Simulation summary

At the PBE level, Sc$_{5}$Ta$_{5}$Ge$_{6}$ (Pm) shows an electronic density of states near the Fermi level (within about 0.4 eV) of 0.643 states/eV per atom.

At the PBE level, a neutral vacant Ta site in Hf$_{2}$TaC$_{3}$ (I4/mmm) (30-atom host supercell) shows an electronic density of states near the Fermi level (within about 0.4 eV) of 0.225 states/eV per atom.

At the LAK level, a Sb substitutional on Se in iron monoselenide (P4/nmm) (25% Sb substitution) (remark: doubtful: the cells may be in different spin or electronic states, so their differences needn't come from the stated change) shows an electronic density of states near the Fermi level (within about 0.4 eV) of 0.784 states/eV per atom, a spin polarization P close to the Fermi level of -23.53 %, a total spin moment per cell of 10.01 μB and a highest spin moment of any atom of 2.646 μB.

At the PBEsol level, Co$_{3}$RuSi$_{8}$ (Pm$\bar{3}$m) shows an electronic density of states near the Fermi level (within about 0.4 eV) of 0.409 states/eV per atom.

According to revPBE, a Sn substitutional on Bi in indium monobismuthide (P4/nmm) (25% Sn substitution) has an electronic density of states near the Fermi level (within about 0.4 eV) of 0.430 states/eV per atom.

At the r2SCAN+D3(BJ) level, TaWS$_{3}$Se (P3m1) (remark: doubtful) shows an electronic density of states near the Fermi level (within about 0.4 eV) of 0.333 states/eV per atom.

According to LDA, a neutral Te antisite on the Cr site in CrVSe$_{2}$Te$_{2}$ (P$\bar{6}$m2) (24-atom host supercell) has an electronic density of states near the Fermi level (within about 0.4 eV) of 0.687 states/eV per atom, a spin polarization P close to the Fermi level of -12.88 %, a total spin moment per cell of 3.744 μB and a highest spin moment of any atom of 0.988 μB.

According to WC, B2 BeCo has an electronic density of states near the Fermi level (within about 0.4 eV) of 0.895 states/eV per atom, a spin polarization P close to the Fermi level of -36.29 % and a highest spin moment of any atom of 0.359 μB.

At the vdW-DF-C09 level, Ti$_{2}$RuAl (P4/mmm) (remark: doubtful: the average over energy may be far from the value at the Fermi level itself, and can even change the other way) shows an electronic density of states near the Fermi level (within about 0.4 eV) of 0.801 states/eV per atom.

According to LDA, a substitutional Si impurity in α-elemental magnesium (6.25% Si substitution) has an electronic density of states near the Fermi level (within about 0.4 eV) of 0.342 states/eV per atom.

According to LDA+SOC, Zn substituting for Al (next to 8 Al and 4 W) in NbWAl6 (P4/mmm) (8.33% Zn) has an electronic density of states near the Fermi level (within about 0.4 eV) of 0.347 states/eV per atom.

According to vdW-DF-cx, Hf4TaS6Te4 (P-3m1) has an electronic density of states near the Fermi level (within about 0.4 eV) of 0.358 states/eV per atom.

According to rSCAN, Na2Re2AsP (P4mm) (under +3% of biaxial strain in the (001) plane) has an electronic density of states near the Fermi level (within about 0.4 eV) of 0.524 states/eV per atom.

At the WC level, RbZnH3 (Pm-3m) shows an electronic density of states near the Fermi level (within about 0.4 eV) of 0.067 states/eV per atom.

At the r2SCAN level, ordered Hf$_{0.125}$Zr$_{0.125}$Ti$_{0.75}$N (P2/m) shows an electronic density of states near the Fermi level (within about 0.4 eV) of 0.390 states/eV per atom and an enthalpy of mixing ΔH$_{mix}$ from the R$\bar{3}$m end members ZrTi$_{3}$N$_{4}$ and HfTi$_{3}$N$_{4}$ of 0.744 meV per atom.

According to PBE, a neutral interstitial C atom in ZrSi2-type hafnium disilicide (30-atom host supercell) has an electronic density of states near the Fermi level (within about 0.4 eV) of 0.278 states/eV per atom.